Ba2CaSrTaNbO9 (P3m1) by r²SCAN+D3(BJ) (remark: doubtful) -> reciprocal of the direction-averaged inverse hole effective mass 1.995 mₑ
KSe (P-6m2) by PET-MAD-S 1.6 (machine-learned potential) -> atomic volume 34.6 A^3/atom
KCd2InTe2Se2 (Fmm2) by r²SCAN+D3(BJ)-ATM -> formation enthalpy -0.73 eV atom⁻¹
Ta3In (P4/mmm), +1.2% (100) biaxial strain by DFT-PBEsol -> lowest zone-center optical phonon frequency (negative if imaginary) 105.8 cm-1